Computed values

The (11-20) surface of trigonal ordered In0.5Al0.5As0.5Sb0.5 (P3m1, trigonal) (4.3 Å film) was studied in HLE16, where its electron affinity equals 4.20 eV.
Within r2SCAN+D3(BJ), a sheet of Lu2CAt2 (P-3m1) (1 layer) is found to have an electron affinity of 4.05 eV.
Within HISS, the (110) surface of orthorhombic CdAs2 (Pna21, orthorhombic) (9.9 Å film) is found to have an electron affinity of 3.32 eV.
The (11-20) surface of YSeF (P63/mmc) (5.9 Å film) was studied in HSE06, where its electron affinity equals 3.32 eV.
The (10-10) surface of trigonal Pb6STe5 (P-3m1, trigonal) (7.8 Å film) was studied in LDA, where its electron affinity equals 4.21 eV.
Within HSE06, an Al-for-Mo substitution in a sheet of MoTe2 (6.25% Al) is found to have an electron affinity of 4.31 eV.
Within HSE06, the (0001) surface of trigonal SrAg2S2 (P-3m1, trigonal) (13.8 Å film) is found to have an electron affinity of 3.24 eV.
The (100) surface of arsenopyrite-type RhP2 (P21/c, monoclinic) (10.6 Å film) was studied in SCAN+rVV10, where its electron affinity equals 5.31 eV.
Within PBEsol, the (100) surface of Hg2Zn3S2Te3 (Imm2) (8.4 Å film) is found to have an electron affinity of 4.31 eV.
The (100) surface of monoclinic ScInCrF6 (C2, monoclinic) (5.8 Å film) was studied in PBEsol+U, where its electron affinity equals 2.27 eV.
The (010) surface of monoclinic ordered Hg0.2Zn0.8S0.4Te0.6 (Cm, monoclinic) (4.1 Å film) was studied in PBEsol, where its electron affinity equals 3.32 eV.
Within HISS, the (11-20) surface of trigonal CsHgInCl6 (P312, trigonal) (10.1 Å film) is found to have an electron affinity of 3.90 eV.
Within HISS, a sheet of hexagonal TeAsCl (P63mc, hexagonal) (1 layer) (remark: doubtful) is found to have an electron affinity of 5.26 eV.
A (001) film of PbCl2 (about 9 Å thick, with Br for the outermost Cl) was studied in PBEsol, where its electron affinity equals 3.51 eV.
The (11-20) surface of RbLi2BiCl6 (R-3) (13.1 Å film) was studied in HISS (remark: doubtful: the cells may differ in a second way, such as a distortion that only some of them made, so their differences needn't come from the stated change), where its electron affinity equals 3.27 eV.
Within r2SCAN, the (100) surface of Ba2InO3F (P4/nmm) (8.3 Å film) is found to have an electron affinity of 2.35 eV.
The (010) surface of monoclinic Ca2AlBiO6 (P21/c, monoclinic) (11.1 Å film) was studied in TM, where its electron affinity equals 4.94 eV.
Within r2SCAN+D3(BJ), a sheet of monoclinic WMo2S3Te3 (Cm, monoclinic) (1 layer) (remark: doubtful) is found to have an electron affinity of 4.83 eV.
A (001) film of CdHgTe2 (about 12 Å thick (on the ordered crystal's own axes), with S for the outermost Te) was studied in HSE06, where its electron affinity equals 4.08 eV.
Within HSE06, the (11-20) surface of rhombohedral Ga3Al2N2As3 (R3m, rhombohedral) (5.5 Å film) is found to have an electron affinity of 4.32 eV.
A (110) film of TiNiGe (about 8 Å thick (on the ordered crystal's own axes), with Si for the outermost Ge) was studied in HSE12s, where its electron affinity equals 3.74 eV.
A sheet of Mo3S2SeTe3 (Cm) (2 layers) was studied in r2SCAN+rVV10 (remark: doubtful), where its electron affinity equals 4.74 eV.
A (11-20) film of ScCuO2 (about 10 Å thick, with Y for the outermost Sc) was studied in r2SCAN, where its electron affinity equals 1.20 eV.
Within N12-SX, the (110) surface of cubic KBaHgSb (F-43m, cubic) (5.8 Å film) is found to have an electron affinity of 1.66 eV.